Computed values

crystal	functional	result
9 µm of 2H-AlN, doped to 2e15 cm⁻³	VASP (PBE)	V<sub>BR</sub> 4320 V; log10(J<sub>tunnel</sub>) at V<sub>BR</sub> -6.94 A/cm²; field at which the electron impact ionization coefficient reaches 10⁴ cm⁻¹ 5.63 MV/cm; hole ionisation threshold energy 5.59 eV
10 µm thick 2H-C layer doped at 5 × 10¹⁶ cm⁻³	VASP (PBE)	V<sub>BR</sub> 777 V; field at which the electron impact ionization coefficient reaches 10⁴ cm⁻¹ 7.47 MV/cm; hole ionisation threshold energy 6.47 eV